DFT results

diffusion of the W vacancy along the (112)[1-10] symmetric tilt grain boundary in C11b WSi2 / DFT-PBEsol (remark: not checked against measurements) / migration energy along [1-10] 3.64 eV
diffusion of the substitutional Ag–Al-vacancy pair along the Σ3 (112)[1-10] STGB of CsCl-type IrAl / DFT-PBEsol (remark: not checked against measurements) / migration energy along [1-10] 2.39 eV
theta-tantalum nitride in P-6m2, vacancy-mediated Pd diffusion on the Ta sublattice, path: the lowest for long-range travel within one plane / DFT-PBEsol (remark: not checked against measurements) / migration barrier Em 2.78 eV
Mo2C in Pbcn, Si migration by the vacancy mechanism, on Mo's site, paired with a vacancy of Mo, axes a < c < b / DFT (r2SCAN) (remark: not checked against measurements; activation energies built on it missed their lab check) / migration energy along [001] 2.96 eV / upper bound on the migration barrier for three-dimensional diffusion 3.02 eV / peak energy of the highest impurity–vacancy exchange step, measured from the most strongly bound impurity–vacancy pair 2.96 eV
rhodium silicide in Pnma, Ge diffusion by exchange with a vacancy, Si-site species + V_Si pair, cell setting with b < a < c / optB86b-vdW on r2SCAN geometries (remark: not checked against measurements; activation energies built on it missed their lab check) / migration energy along [010] 1.03 eV / upper bound on the migration barrier for three-dimensional diffusion 2.02 eV / peak energy of the highest impurity–vacancy exchange step, measured from the most strongly bound impurity–vacancy pair 1.03 eV
tungsten in Im-3m, Be diffusion by exchange with a vacancy, replacing tungsten, with a tungsten-site vacancy as its partner / DFT (r2SCAN) (remark: not checked against measurements) / 3D migration barrier 1.89 eV / peak energy of the highest impurity–vacancy exchange step, measured from the most strongly bound impurity–vacancy pair 0.34 eV / Eb(solute–vacancy), with Eb > 0 for attraction 0.09 eV
HfB2 in P6/mmm, Ta migration by the interstitial mechanism / DFT (r2SCAN) (remark: not checked against measurements; a lower path may be missing) / in-plane migration barrier, (001) plane 1.81 eV / upper bound on the migration barrier for three-dimensional diffusion 2.34 eV / diffusion barrier between interstitial sites, excluding paths that rest on a host atom's site 2.30 eV
ZrC in Fm-3m, Y migration by the vacancy mechanism, on Zr's site, paired with a vacancy of Zr / PBEsol on r2SCAN geometries (remark: not checked against measurements; a lower path may be missing; activation energies built on it missed their lab check) / 3D migration barrier 4.95 eV / peak energy of the highest impurity–vacancy exchange step, measured from the most strongly bound impurity–vacancy pair 3.54 eV